Mg2Ni9Ge8 in P-31m, trigonal by phonons alone in r2SCAN, at 300 K -> electron mean free path λ at 300 K (r2SCAN) 8.0 nm
Pd5TlTe2 in I4/mmm, tetragonal by phonons alone in r2SCAN, at 300 K -> electron mean free path λ at 300 K (r2SCAN) 6.6 nm
TbNiAl2 in Cmcm, orthorhombic by phonons alone in r2SCAN, at 300 K -> electron mean free path λ at 300 K (r2SCAN) 8.5 nm
PmMgGe in I4/mmm, tetragonal by phonons alone in r2SCAN, at 300 K -> electron mean free path λ at 300 K (r2SCAN) 6.3 nm
Ti6Os5Zn in P4/mmm, tetragonal by phonons alone in r2SCAN, at 300 K -> electron mean free path λ at 300 K (r2SCAN) 36.3 nm
ScMg3B8 in P6/mmm, hexagonal by phonons alone in r2SCAN, at 300 K -> electron mean free path λ at 300 K (r2SCAN) 13.6 nm
rock salt HfC in Fm-3m, cubic by phonons alone in r2SCAN, at 300 K -> electron mean free path λ at 300 K (r2SCAN) 24.8 nm
YCuSi2 in Cmcm, orthorhombic by phonons alone in r2SCAN, at 300 K -> electron mean free path λ at 300 K (r2SCAN) 13.1 nm
YB in R-3m, rhombohedral by phonons alone in r2SCAN, at 300 K -> electron mean free path λ at 300 K (r2SCAN) 3.1 nm
Ti4Ag9C3 in R-3m, rhombohedral by phonons alone in r2SCAN, at 300 K -> electron mean free path λ at 300 K (r2SCAN) 16.7 nm
TiCuAl4 in I4/mmm, tetragonal by phonons alone in r2SCAN, at 300 K -> electron mean free path λ at 300 K (r2SCAN) 9.7 nm
Sc2Au3Al5 in Cmc2_1, orthorhombic by phonons alone in r2SCAN, at 300 K -> electron mean free path λ at 300 K (r2SCAN) 9.8 nm
RbAgAu4 in Cmmm, orthorhombic by phonons alone in r2SCAN, at 300 K -> electron mean free path λ at 300 K (r2SCAN) 14.5 nm
TbBeGeH in P4/nmm, tetragonal by phonons alone in r2SCAN, at 300 K -> electron mean free path λ at 300 K (r2SCAN) 11.5 nm
Mg2AgB2 in R-3m, rhombohedral by phonons alone in r2SCAN, at 300 K -> electron mean free path λ at 300 K (r2SCAN) 14.9 nm
HfPd2Au3 in C2/m, monoclinic by phonons alone in r2SCAN, at 300 K -> electron mean free path λ at 300 K (r2SCAN) 8.9 nm
Sc2NH2 in P-3m1 by phonons alone in r2SCAN, at 300 K -> electron mean free path λ at 300 K (r2SCAN) 6.6 nm
KCaAg8Au2 in Pmmm, orthorhombic by phonons alone in r2SCAN, at 300 K -> electron mean free path λ at 300 K (r2SCAN) 15.8 nm
MgNi3B2 in Cccm by phonons alone in r2SCAN, at 300 K -> electron mean free path λ at 300 K (r2SCAN) 8.6 nm
Sc2InN in P63/mmc by phonons alone in r2SCAN, at 300 K -> electron mean free path λ at 300 K (r2SCAN) 6.6 nm
Ni3GeTe2 in P63/mmc by phonons alone in r2SCAN, at 300 K -> electron mean free path λ at 300 K (r2SCAN) 5.4 nm
Rb2KAg9Au6 in Cmmm by phonons alone in r2SCAN, at 300 K -> electron mean free path λ at 300 K (r2SCAN) 14.8 nm
Li4Mg2GaAl in R3m by phonons alone in r2SCAN, at 300 K -> electron mean free path λ at 300 K (r2SCAN) 14.4 nm
BaCo2Al9 in P6/mmm by phonons alone in r2SCAN, at 300 K -> electron mean free path λ at 300 K (r2SCAN) 24.5 nm